Simulation summary

Zr2C (P42/mnm) by DFT (r2SCAN) → interband imaginary permittivity ε″ at 3 eV 9.6, interband imaginary permittivity ε″ at 5 eV 9.5
Cu2TiIn (P63/mmc) by DFT (r2SCAN) → interband imaginary permittivity ε″ at 0.5 eV 23, interband imaginary permittivity ε″ at 0.75 eV 24, interband imaginary permittivity ε″ at 1 eV 32, interband imaginary permittivity ε″ at 1.25 eV 28, interband imaginary permittivity ε″ at 1.5 eV 27, interband imaginary permittivity ε″ at 2 eV 19
Sr<sub>2</sub>AgAs<sub>2</sub>O<sub>8</sub> (C2/m) by DFT (r2SCAN) → single-crystal elastic constant C11 123 GPa, single-crystal elastic constant C12 46.6 GPa, single-crystal elastic constant C13 38.3 GPa, single-crystal elastic constant C22 124 GPa, single-crystal elastic constant C23 26.1 GPa, single-crystal elastic constant C33 93.6 GPa
Cu<sub>5</sub>Sr<sub>2</sub>Si<sub>3</sub> (Ibam) by DFT (r2SCAN) → absorption cross section per particle volume (C<sub>abs</sub>/V) for a small sphere immersed in water, 400 to 700 nm 29 μm²/μm³, absorption cross section per particle volume (C<sub>abs</sub>/V) for a small sphere immersed in water, 700 to 1350 nm 5.3 μm²/μm³